Computed values

lithium hexachlorohafnate (R-3, #148), two-dimensional crystal, 2 layers
functional: vdW-DF2
E_vac − E_CBM: 4.17 eV

Y3CuO6 (yttrium copper oxide) (P-1, #2), (110) facet, 11.5 Å film
functional: r²SCAN+D3(BJ)
E_vac − E_CBM: 4.76 eV

Zn5S2SeTe2 (I-4m2, #119), (100) facet, 4.0 Å film
functional: DFT-HSE06
E_vac − E_CBM: 3.02 eV

Bi3SbGa2Te9 (Cm, #8), two-dimensional crystal, 2 layers
functional: MS1
remark: doubtful
E_vac − E_CBM: 4.63 eV

MnZnF4 (manganese zinc fluoride) (P21/c, #14), (010) facet, 4.8 Å film
functional: DFT-HSE06
remark: not the ground state
E_vac − E_CBM: 3.59 eV

HfZr2S6 (hafnium zirconium sulfide) (P-3m1, #164), (11-20) facet, 7.0 Å film
functional: DFT-r2SCAN
E_vac − E_CBM: 4.73 eV

Hf3S2SeTe3, neutral antisite Se on the Te sublattice (Se(Te)) in a sheet, 36-atom cell
functional: HSE12
remark: doubtful
E_vac − E_CBM: 4.55 eV

ScAl5N6 (scandium aluminum nitride) (P31m, #157), (10-10) facet, 9.6 Å film
functional: HISS
E_vac − E_CBM: 2.25 eV

germanium(IV) sulfide (Fdd2, #43), (010) facet, 15.0 Å film
functional: optB88-vdW
E_vac − E_CBM: 4.79 eV

Cs2NbSeCl5 (I4mm), (100) surface, 7.3 Å film
functional: DFT-r2SCAN
E_vac − E_CBM: 4.41 eV

SrCaNI (R-3m), (11-20) surface, 9.6 Å film
functional: MS0
E_vac − E_CBM: 1.98 eV

elemental phosphorus, two-dimensional crystal
functional: PBEsol+D3(BJ)
E_vac − E_CBM: 4.19 eV

Cd3Zn2SeTe4 (Imm2, #44), (010) facet, 8.8 Å film
functional: DFT-HSE06
E_vac − E_CBM: 3.66 eV

Hg2ZnTe3 (P3m1), (11-20) surface, 6.7 Å film
functional: DFT-r2SCAN
E_vac − E_CBM: 3.92 eV

Cu2InAlSe4 (copper indium aluminum selenide) (I-42m, #121), (100) facet, 11.3 Å film
functional: DFT-r2SCAN
E_vac − E_CBM: 4.22 eV

RbScTe2 (rubidium scandium telluride) (R-3m, #166), (11-20) facet, 4.3 Å film
functional: HISS
E_vac − E_CBM: 2.48 eV